Simulation summary

WC predicts that MnZn3Te4 (manganese zinc telluride) (P-42m, tetragonal) has a net magnetization of 0.00 μ_B/atom.

HISS+SOC predicts that beta-Ti3Au (Pm-3n, cubic) has a density of states N(E) averaged over approximately EF ± 0.2 eV of 0.646 states/eV per atom.

DFT-HSE06 gives CaCu2SiTe4 (I-42m, tetragonal) a formation energy of -0.54 eV/atom.

DFT-PBEsol gives CsRbTe2 (Pmc21) a lowest zone-center optical phonon frequency (negative if imaginary) of 21.31 1/cm.

SevenNet-l3i5 (machine-learned potential) predicts that Pd4AuCuSn2 intermetallic (Amm2, orthorhombic) has a lowest zone-center optical phonon frequency (negative if imaginary) of 31.12 1/cm.

DFT-r2SCAN gives CuAg2C3N3S3 (Cm, monoclinic) (+1.2% biaxial strain in the (001) plane) a lattice parameter a of 7.173 Å, a b of 12.40 Å, a lattice constant c of 6.048 Å, a mass density of 3.002 g/cc, a mean nearest-neighbour distance of 1.521 Å and a shortest S nearest-neighbour distance of 1.658 Å.

TM gives ordered Sc0.5Ga0.5N (R-3m, rhombohedral) (-1% uniaxial strain along [0001]) a strain energy of 1.491 meV atom⁻¹ and a uniaxial tensile stress (negative in compression) of -3.965 GPa.

EV93 gives KLaBaF6 (potassium lanthanum barium fluoride) (P-6, hexagonal) (on the lattice of KLaPbF6) a computed lowest direct band-gap energy E_dir of 6.631 eV.